First-principles data

Zn diffusion along the Rh(111)/Ti-terminated TiN(111) coincidence interface, 16:13 lattice match, 13.9° rotation, strains of -0.4% and -0.4% in TiN by RPBE (remark: the same calculation in r2SCAN missed its lab check; an idealized interface; metastable, as the host can rebuild around the defect) -> diffusion barrier of the Zn_RhV_Rh pair along [-101] 1.65 eV, diffusion barrier of the Zn_RhV_Rh pair along [1-21] 1.65 eV